First-principles data

* zinc-blende GaAs (F-43m), Sn on Ga's site, charge +1, atom: As with 3 Ga at 2.47 Å and 1 Sn at 2.60 Å, 2.6 Å from the defect: r2SCAN ground-state Bader charge of As -0.66 e, defect-induced change in the Bader charge on arsenic 0.01 e
* CuAu-I ordered InGaAs2 (P-4m2), interstitial As, In and Ga in alternate (001) planes (the real alloy is mostly random), charge +1, atom: As with 1 Ga at 2.33 Å and 2 As at 2.44 Å, part of the defect: r2SCAN ground-state Bader charge of As -0.20 e, defect-induced change in the Bader charge on arsenic 0.49 e
* silicon (#227), Si-site As at the (111) ISF, net charge 0, dopant plus its carrier, as at high doping levels: r2SCAN (VASP) Bader charge on As at the site closest to the fault plane -1.1 e, minimum As–Si separation for the site nearest the fault plane 2.428 Å, off-center displacement of As at the site closest to the fault plane 0.00 Å, QTAIM charge of As at a site remote from the fault -1.1 e, d_min(As–Si) far from the fault 2.426 Å, distance of the As atom from its ideal site in the bulk-like region far from the fault 0.00 Å
* clean Mo(110), As atom (bonded to 4 Mo of the surface) of reacted AsH3 (split into As (on Mo) and 3 × H (on Mo)), adsorbate coverage of 0.89 per nm²: r2SCAN on r2SCAN+rVV10 geometries (remark: other products may be lower) ground-state Bader charge of As -0.62 e, final-state partial charge on As from Bader analysis, including the charge of the core hole -0.74 e, screening electrons gained by the adsorbate with the core hole (Bader count, which overstates charge transfer) 1.12
* 4H-silicon carbide (#186), As_Si–N_i complex, 4H polytype, charge 0, on the Si site with 4 C at 1.89 to 1.90 Å, atom: As with 4 C at 1.88 to 1.93 Å, part of the defect: r2SCAN ground-state Bader charge of As 1.33 e
* α-quartz silica, As_Si–Hf_Si complex, charge +1, atom: As with 4 O at 1.67 to 1.68 Å, part of the defect: r2SCAN ground-state Bader charge of As 2.81 e
* rhodium (#225), As substituting for Rh at the (111) coherent twin boundary: r2SCAN Bader charge on As at the site closest to the fault plane 0.11 e, nearest-neighbor distance of As on the site nearest the fault plane 2.691 Å, QTAIM charge of As at a site remote from the fault 0.12 e, As nearest-neighbour distance far from the fault plane 2.685 Å, defect relaxation volume away from the fault, in the bulk-like region 0.9 Å^3